Calculated properties

We ran r2SCAN+SOC on positive charge carriers (holes) in magnesium nitride [R-3c] and found that its thermoelectric power at 600 K and a carrier density of 1e+18 cm⁻³ is 737 uV/K, its thermoelectric power at 600 K and a carrier density of 1e+19 cm⁻³ is 540 uV/K, its thermoelectric power at 600 K and a carrier density of 1e+20 cm⁻³ is 347 uV/K and its thermoelectric power at 600 K and a carrier density of 1e+21 cm⁻³ is 184 uV/K.
When positive charge carriers (holes) in trigonal K3NaCr2O8 is calculated with r2SCAN+SOC (remark: The holes are so heavy that they may hop rather than move in bands, which the calculation assumes), the thermoelectric power at 600 K and a carrier density of 1e+18 cm⁻³ is 864 uV/K, the thermoelectric power at 600 K and a carrier density of 1e+19 cm⁻³ is 665 uV/K, the thermoelectric power at 600 K and a carrier density of 1e+20 cm⁻³ is 467 uV/K and the thermoelectric power at 600 K and a carrier density of 1e+21 cm⁻³ is 269 uV/K.
We ran HSE06+SOC on conduction-band electrons in calcium arsenide CaAs [P-62m] and found that its thermoelectric power at 600 K and a carrier density of 1e+18 cm⁻³ is -285 uV/K, its thermoelectric power at 600 K and a carrier density of 1e+19 cm⁻³ is -339 uV/K, its thermoelectric power at 600 K and a carrier density of 1e+20 cm⁻³ is -180 uV/K and its thermoelectric power at 600 K and a carrier density of 1e+21 cm⁻³ is -69 uV/K.
When conduction-band electrons in zinc-blende magnesium sulphide is calculated with r2SCAN+SOC, the thermoelectric power at 600 K and a carrier density of 1e+18 cm⁻³ is -468 uV/K, the thermoelectric power at 600 K and a carrier density of 1e+19 cm⁻³ is -282 uV/K, the thermoelectric power at 600 K and a carrier density of 1e+20 cm⁻³ is -158 uV/K and the thermoelectric power at 600 K and a carrier density of 1e+21 cm⁻³ is -61 uV/K.
When conduction-band electrons in sodium strontium phosphide NaSrP [P-62m] is calculated with r2SCAN+SOC, the thermoelectric power at 600 K and a carrier density of 1e+18 cm⁻³ is -499 uV/K, the thermoelectric power at 600 K and a carrier density of 1e+19 cm⁻³ is -304 uV/K, the thermoelectric power at 600 K and a carrier density of 1e+20 cm⁻³ is -136 uV/K and the thermoelectric power at 600 K and a carrier density of 1e+21 cm⁻³ is -54 uV/K.
We ran r2SCAN+SOC on conduction-band electrons in Cu2Ga2Te3S [C2] (remark: The undoped crystal's own electrons and holes change the coefficient by 10 μV/K or more up to 10¹⁸ per cm³ at 900 K, and the second set's often at heavier doping and lower temperature too. Those values hang on the gap, and on giving electrons and holes the same relaxation time. r2SCAN usually makes a gap too narrow. HSE06 gives these bands a gap of 1.36 eV) and found that its thermoelectric power at 600 K and a carrier density of 1e+18 cm⁻³ is -418 uV/K, its thermoelectric power at 600 K and a carrier density of 1e+19 cm⁻³ is -250 uV/K, its thermoelectric power at 600 K and a carrier density of 1e+20 cm⁻³ is -132 uV/K and its thermoelectric power at 600 K and a carrier density of 1e+21 cm⁻³ is -69 uV/K.
When electrons in La2Bi2Ti3O12 [I4/mmm] is calculated with r2SCAN+SOC, the thermoelectric power at 600 K and a carrier density of 1e+18 cm⁻³ is -561 uV/K, the thermoelectric power at 600 K and a carrier density of 1e+19 cm⁻³ is -364 uV/K, the thermoelectric power at 600 K and a carrier density of 1e+20 cm⁻³ is -186 uV/K and the thermoelectric power at 600 K and a carrier density of 1e+21 cm⁻³ is -79 uV/K.
We ran HSE06+SOC on electrons in NbBO4 [I41/amd] and found that its thermoelectric power at 600 K and a carrier density of 1e+18 cm⁻³ is -826 uV/K, its thermoelectric power at 600 K and a carrier density of 1e+19 cm⁻³ is -627 uV/K, its thermoelectric power at 600 K and a carrier density of 1e+20 cm⁻³ is -429 uV/K and its thermoelectric power at 600 K and a carrier density of 1e+21 cm⁻³ is -231 uV/K.
When conduction-band electrons in Y2MoSiO8 [I-4] is calculated with r2SCAN+SOC, the thermoelectric power at 600 K and a carrier density of 1e+18 cm⁻³ is -749 uV/K, the thermoelectric power at 600 K and a carrier density of 1e+19 cm⁻³ is -551 uV/K, the thermoelectric power at 600 K and a carrier density of 1e+20 cm⁻³ is -352 uV/K and the thermoelectric power at 600 K and a carrier density of 1e+21 cm⁻³ is -157 uV/K.
When positive charge carriers (holes) in stannite Ag2CdGeSe4 is calculated with HSE06+SOC, the thermoelectric power at 600 K and a carrier density of 1e+18 cm⁻³ is 615 uV/K, the thermoelectric power at 600 K and a carrier density of 1e+19 cm⁻³ is 420 uV/K, the thermoelectric power at 600 K and a carrier density of 1e+20 cm⁻³ is 245 uV/K and the thermoelectric power at 600 K and a carrier density of 1e+21 cm⁻³ is 120 uV/K.
We ran HSE06+SOC on electrons in SrCaSn2Te4 [P2/m] and found that its thermoelectric power at 600 K and a carrier density of 1e+18 cm⁻³ is -475 uV/K, its thermoelectric power at 600 K and a carrier density of 1e+19 cm⁻³ is -287 uV/K, its thermoelectric power at 600 K and a carrier density of 1e+20 cm⁻³ is -152 uV/K and its thermoelectric power at 600 K and a carrier density of 1e+21 cm⁻³ is -75 uV/K.
When positive charge carriers (holes) in potassium tetrafluoroaurate [I4/mcm] is calculated with r2SCAN+SOC (remark: The holes are so heavy that they may hop rather than move in bands, which the calculation assumes), the thermoelectric power at 600 K and a carrier density of 1e+18 cm⁻³ is 842 uV/K, the thermoelectric power at 600 K and a carrier density of 1e+19 cm⁻³ is 644 uV/K, the thermoelectric power at 600 K and a carrier density of 1e+20 cm⁻³ is 445 uV/K and the thermoelectric power at 600 K and a carrier density of 1e+21 cm⁻³ is 244 uV/K.